RuCoNi2 in Imm2 was studied in PBEsol, where its magnetic moment equals 0.8 μB/atom.
Sc2InAl2N5 in P-1 was studied in SOGGA11-X, where its computed band gap equals 4.9 eV.
Ge3SnSeTe3 in R3m, No. 160 was studied in PBEsol, where its volume equals 26 Å³/atom.
Sc2Rh4Ag2B in I4/mmm (on the lattice of Sc2Rh4Cu2B) was studied in r2SCAN, where its density of states within about 0.2 eV of the Fermi level equals 0.262 states/eV per atom.
Within MACE-MPA-0 (machine-learned potential), rock-salt lanthanum nitride is found to have a shear modulus (Hill average) of 61.67 GPa, a Young's modulus (Hill average) of 158.7 GPa, an elastic constant C11 of 194.1 GPa, an elastic constant C12 of 88.97 GPa, an elastic constant C44 of 68.63 GPa and a Poisson's ratio (Hill average) of 0.287.
HgGaTe2 in I4/mcm was studied in PET-MAD-S 1.6 (machine-learned potential), where its lowest optical phonon at the zone centre (negative if imaginary) equals -27.56 cm⁻¹.
Within vdW-DF-C09, CrFCl2 in Immm, No. 71 (+2% biaxial strain in (001), no Poisson relaxation) is found to have a largest spin moment on one atom of 2.882 μB, an energy relative to the unstrained cell of 8.884 meV/atom and a mean in-plane stress, positive in tension of 3.826 GPa.
Ta5CN4 in R-3m, No. 166 was studied in r2SCAN, where its density equals 14.92 g/cm³, its mean distance to the nearest neighbour equals 2.189 Å, its lattice constant a equals 3.132 Å and its mean distance from the Ta site to its 6 nearest neighbours equals 2.213 Å.
Within M06-SX, Cu7Cd in Fm-3m (at 20 GPa) is found to have a density of states within about 0.2 eV of the Fermi level of 0.196 states/eV per atom.
Ca2CdZnSe4 in Pmm2, No. 25 was studied in SevenNet-0 (machine-learned potential), where its volume equals 31 Å³/atom.
Within r2SCAN, Fe4ZnGaN2 in P-6m2, No. 187 is found to have an elastic constant C13 of 86.12 GPa, an elastic constant C33 of 218.5 GPa, an elastic constant C44 of 71.44 GPa, a largest spin moment on one atom of 2.708 μB, a Poisson's ratio (Hill average) of 0.262 and a longitudinal speed of sound in a polycrystal of 5.683 km/s.
Zr4Pd4In2BiSb in I-4, No. 82 (ε_biax = +1.5% in the (001) plane) was studied in PET-OMAD-S (machine-learned potential), where its volume equals 22 Å³/atom.
NiGe2 (nickel digermanide) in Cmce, No. 64 was studied in v2-sregTM, where its computed band gap equals 0.0 eV.
Measurements on unstrained CuGaSe2 (chalcopyrite, I-42d) find a refractive index of 2.8. chalcopyrite copper gallium diselenide in I-42d, No. 122 (ε_biax = +1.6% in the (110) plane) was studied in PBEsol, where its onset of strong absorption (10 per μm) equals 1.402 eV, its reflectance at 589 nm equals 33.02 %, its refractive index at 589 nm equals 3.073, its extinction coefficient at 589 nm equals 1.327, its refractive index at 193 nm equals 2.027 and its extinction coefficient at 193 nm equals 2.123.
Within PBEsol, Zn2WMoN4 in P-6m2, No. 187 is found to have a volume of 10 Å³/atom.
CaWS4 in P2/c, No. 13 was studied in HSE06, where its computed smallest direct gap equals 1.415 eV.
pyrochlore Y2Mo2O7 ([001] axis strained uniaxially by +0.8%) was studied in HSE06, where its largest spin moment on one atom equals 1.802 μB.
Within PBEsol, PbSn2CdTe4 in Pmm2, No. 25 is found to have a formation energy of -0.3 eV/atom.
Co8TiMn3Ga4 in Pm-3m, No. 221 was studied in r2SCAN, where its volume equals 12 Å³/atom.
K2TaBr6 in Fm-3m, No. 225 was studied in r2SCAN+SOC, where its density of states within about 0.2 eV of the Fermi level equals 0.851 states/eV per atom.
Pd4Ag2Au in Immm, No. 71 was studied in HSE06, where its formation energy equals -0.1 eV/atom.
Within PBEsol, a 2D slab of InF (indium monofluoride) is found to have an ionization potential of 4.8 eV.
Sc3Ta2N5O2 in I4/mmm, No. 139 was studied in PBEsol, where its computed band gap equals 0.0 eV.
Pt5CuAl4 in P4/mmm, No. 123 was studied in HSE06 (remark: doubtful: the cell is unstable against strain in DFT), where its bulk modulus equals 201 GPa.
Li2MgI4 in Cmmm, No. 65 was studied in r2SCAN (remark: doubtful: two programs disagree under PBEsol), where its hole mass (harmonic mean over directions) equals 0.763 m_e.
TaRhAuZn in I-4m2, No. 119 was studied in PBEsol+DMFT, where its largest lasting moment of a d shell in the paramagnet equals 0.089 μB, its largest instantaneous moment of a d shell equals 1.187 μB and its mass enhancement of the quasiparticles equals 1.037.
When ZnTe (cubic, F-43m) is measured, the band gap is 2.26 eV (300 K). When ZnTe (zincblende, F-43m) is measured, the hole mass is 0.65 m_e (300 K). ZnTe (zinc telluride) in R-3m, No. 166 was studied in HSE12s, where its computed smallest direct gap equals 1.710 eV and its hole mass (harmonic mean over directions) equals 0.327 m_e.
Within r2SCAN, UZnGa in P63/mmc, No. 194 (remark: doubtful) is found to have a lowest optical phonon at the zone centre (negative if imaginary) of 48.03 cm⁻¹.
Within AM05, WSi in P213, No. 198 (at the lattice parameters of CrSi) is found to have a density of states within about 0.2 eV of the Fermi level of 0.464 states/eV per atom.
Sc2Mg3Ge in Pm, No. 6 (at the lattice parameters of Sc2Pb3Ge) was studied in HSE06, where its density of states within about 0.2 eV of the Fermi level equals 0.374 states/eV per atom.
Within r2SCAN, Sc5IrIn4 in P4/mmm, No. 123 (ε_biax = +0.5% in the (001) plane) is found to have a volume of 21 Å³/atom.
Within HSE06+D3, C5H5N3O in P-1, No. 2 (remark: doubtful) is found to have a hole mass (harmonic mean over directions) of 2.063 m_e.